- SnHfS$_2$Se$_2$ (No. 156): SevenNet-l3i5+D3(BJ) (machine-learned potential) cell volume per atom 23.9 Å³ per atom
- B2 AuMg (No. 221), -1.5% biaxial strain in the (111) plane: DFT (PBE) unit-cell parameter a 3.282 Å, theoretical density 10.40 g/cm3, mean NN distance 2.826 Å, d$_{min}$(Au–first shell) 2.826 Å, longest center-to-vertex distance in the Au coordination polyhedron 2.891 Å, strain perpendicular to the (111) plane 1.052 %; vs experiment: unstrained AuMg (CsCl type (B2), Pm-3m): a = 3.266 Å
- AlGa$_2$BN$_4$ (No. 8), at 1.5 GPa: r2SCAN meta-GGA (remark: doubtful) orientationally averaged effective hole mass (harmonic average) 0.684 m_0
- TaLa$_2$KO$_6$ (No. 99): DFT (PBE) cell volume per atom 15.6 Å³ per atom